DFT results

At the r²SCAN level, a (110)-oriented surface of SrCaMgP2 [Cmc21] (8.2 Å film) shows an ionization potential (IP) of 3.14 eV.